Computed values

Calculations on Sr substituting for Cs in CsMg₂Zn₂As₃ (space group No. 115) (1 in every 4 substituted) with PBEsol+D3(BJ) (remark: doubtful: it includes the strain energy of another functional's geometry) yield a substitutional energy of 0.10 eV.

Calculations on the (110) surface of Sc₃Pd₂Cu (space group No. 123) (6.9 Å thick) with HSE06 hybrid DFT yield an electron work function of 3.48 eV.

Calculations on V₂W₆Sn (space group No. 71) with DFT (PBEsol) yield a density of states N(E) averaged over approximately E_F ± 0.4 eV of 0.712 states/eV per atom and a mixing energy relative to V₈Sn and W₈Sn in the I4/mmm structure of 18.93 meV atom⁻¹.

With r2SCAN meta-GGA, we obtain for the (100) surface of YPtAg₂ (space group No. 139) (6.0 Å thick) a surface energy per unit area of 1.50 J m⁻².

With DFT (PBEsol), we obtain for Cu substituting for Pd in ZrPdIn₅ (space group No. 123) (1 in every 4 substituted) a substitutional energy of 1.47 eV.

Calculations on AlNbC2 (space group R-3m) with r²SCAN+SOC yield a formation energy per atom of -0.18 eV per atom.

Calculations on Si substituting for Sn (site 1 of 2) in SnGe (space group No. 115) (1 in every 16 substituted) with r2SCAN meta-GGA yield a density of states N(E) averaged over approximately E_F ± 0.4 eV of 0.090 states/eV per atom.

Calculations on Y substituting for Zr in Mg2HfZrN4 (space group P2/m) (1 in 4) with PET-OMat-S (machine-learned potential) yield a substitutional energy of 1.73 eV.

Calculations on the (112̄0) surface of Y₂PTe (space group No. 166) (8.1 Å thick) with GAM yield an electron work function of 3.30 eV.

Calculations on a neutral S vacancy defect (site 1 of 2) in Zn₄S₃Te (space group No. 38) (32-atom simulation cell, with respect to the elemental phases) with r²SCAN+D3(BJ)-ATM+SOC yield a ΔE_f of 3.54 eV.

With r2SCAN meta-GGA, we obtain for the (010) surface of Co₄Pd₃ (space group No. 71) (8.8 Å thick) an electron work function of 4.60 eV.

With DFT (PBEsol), we obtain for RuIr3Co3 (space group P63/m) a density of states N(E) averaged over approximately E_F ± 0.4 eV of 1.323 states/eV per atom, a spin polarisation near the Fermi level of 5.16 % and a maximum local spin moment of 1.125 μ_B.

With DFT (PBEsol), we obtain for Zr₃GaN (space group No. 63) a density of states N(E) averaged over approximately E_F ± 0.4 eV of 0.604 states/eV per atom.

Calculations on the (110) surface of HfTiAg₂ (space group No. 99) (9.4 Å thick) with r2SCAN meta-GGA yield an electron work function of 4.31 eV.

Calculations on the (110) surface of indium monophosphide (14.5 Å thick) with r2SCAN meta-GGA yield an electron affinity of 4.03 eV. When it is measured, the electron affinity is 4.38 eV (single crystal, (110) face, photoelectric threshold minus gap).

Calculations on a (101̄0)-oriented film of La₃Bi₂Se (≈12-Å-thick layer with the outermost Bi substituted by Sb, indices in the ordered crystal's lattice basis) with DFT (PBEsol) yield an electron work function of 3.12 eV.

With HSE06 hybrid DFT, we obtain for Ba₃RhC₃N₃ (space group No. 176) a calculated energy gap of 0.96 eV.

Calculations on Sb substituting for Se (next to 3 Zr) in Hf₂ZrSe₂Te₄ (space group No. 156) (1 in every 8 substituted) with r2SCAN meta-GGA yield a density of states N(E) averaged over approximately E_F ± 0.4 eV of 0.190 states/eV per atom.

With MACE-MPA-0 (machine-learned potential), we obtain for Cu₄Ge₂Te₅Se (space group No. 1) a shear modulus (VRH average) of 16.48 GPa, a modulus of elasticity (Hill average) of 43.97 GPa, a maximum zone-centre phonon frequency ω_max of the modelled cell of 211.8 cm⁻¹, a mixing energy relative to Cu₂GeSe₃ and Cu₂GeTe₃ in the Cmc21 structure of 0.483 meV atom⁻¹, a Poisson's ratio (Hill) of 0.334 and a polycrystalline longitudinal elastic wave velocity v_l of 3.391 km/s.

Calculations on La₃Ni₃Au₃Sn₅Sb (space group No. 3) (distant dopant pair) with optB88-vdW (remark: doubtful: it includes the strain energy of another functional's geometry) yield a defect–defect interaction energy (negative if attractive) of -0.012 eV.

Calculations on Li2UBr6 (space group P-31c) with r²SCAN+D3(BJ) (remark: not the ground state) yield a maximum local spin moment of 1.948 μ_B.

Calculations on Ge2ZrTiO6 (space group R3m) with HSE06 hybrid DFT yield a calculated largest gap near E_F of 3.505 eV and a calculated E_LUMO − E_HOMO of 3.505 eV.

Calculations on Ta₅Nb₄ (space group No. 69) with PET-MAD-S 1.6 (machine-learned potential) yield a volume of 18.2 Å³/atom.

Calculations on BaCaHgBi2 (space group Cmc21) with r2SCAN meta-GGA yield a volume of 35.0 Å³/atom.

Calculations on the (001) surface of Ti₃Zn₂O (space group No. 213) (8.4 Å thick) with DFT (PBEsol) yield a density of states N(E) averaged over approximately E_F ± 0.2 eV of 0.881 states/eV per atom.

Calculations on Pt substituting for Co (site 1 of 2) in Co2Si (space group Pnma) (1 in 16) with PBEsol+DMFT yield a max. long-lived d moment (PM state) of 0.320 μ_B and a highest instantaneous on-site magnetic moment of the d electrons of 1.419 μ_B.

Calculations on the (110) surface of YSc₂Ir₃ (space group No. 123) (6.8 Å thick) with DFT-LDA (remark: doubtful) yield a density of states N(E) averaged over approximately E_F ± 0.2 eV of 0.640 states/eV per atom.

Calculations on Te substituting for Sb (site 3 of 3) in GaAl₅As₃Sb₃ (space group No. 25) (1 in every 6 substituted) with HSE06 hybrid DFT yield a calculated largest gap near E_F of 1.450 eV and a calculated E_LUMO − E_HOMO of 0.000 eV.

With N12, we obtain for Hf₂Pt₂InSb (space group No. 122) (remark: doubtful) an electron effective mass m* of 0.73 m_0.

With rVV10, we obtain for a neutral Te-on-Se antisite (site 1 of 3) in Hf₃S₂Se₃Te (space group No. 8) (27-atom simulation cell, with respect to the elemental phases) a ΔE_f of 0.82 eV.

With PET-MAD-S 1.6+D3(BJ) (machine-learned potential), we obtain for Hf₂SnS₅Se (space group No. 8) a formation energy per atom of -1.41 eV per atom.

Calculations on ScRu2P2 (space group I4/mmm) with r²SCAN-L (remark: doubtful: it includes the strain energy of another functional's geometry) yield a formation energy per atom of -0.91 eV per atom.